{"formula": "Al interfacial diffusion along the coincidence boundary between Ir(111) and 3C-SiC(111) terminated by Si", "case": "4:3 coincidence cell, rotation angle 30°, SiC strained by 1.9% and 1.9%", "xc": "RPBE", "remark": "the same calculation in r2SCAN missed its lab check; an idealized interface", "Al_Ir–V_Ir pair migration barrier along [1̄01] [eV]": 2.56, "Al_Ir–V_Ir pair migration barrier along [12̄1] [eV]": 2.56}